Calculated properties

At the r2SCAN0 level, NaLi(BF4)2 (P-4n2) shows a calculated smallest direct band-gap energy Eg,dir of 11.76 eV, a D_calc of 2.27 g/cm3 and an energy relative to competing phases of 11 meV per atom.

According to r2SCAN, LaB3O6 (P63) has a calculated smallest direct band-gap energy Eg,dir of 5.27 eV.

According to r2SCANh, Mg2SnP2Te (P3) has a calculated smallest direct band-gap energy Eg,dir of 1.39 eV, a D_calc of 3.60 g/cm3 and an energy relative to competing phases of 78 meV per atom.

According to r2SCAN+rVV10, FeGeO3Br (R-3) has a calculated smallest direct band-gap energy Eg,dir of 1.57 eV.

According to PBE, CsAlGeO4 (I-4) has a calculated smallest direct band-gap energy Eg,dir of 3.84 eV.

At the r2SCAN+U level, GeVO4 (Cc) shows a calculated smallest direct band-gap energy Eg,dir of 0.69 eV.

At the HSE06 level, TlYZr2S6 (P6_3/mcm) shows a calculated smallest direct band-gap energy Eg,dir of 2.54 eV.

At the r2SCAN+U level, NiSc7Cl12 (R-3) shows a calculated smallest direct band-gap energy Eg,dir of 0.34 eV.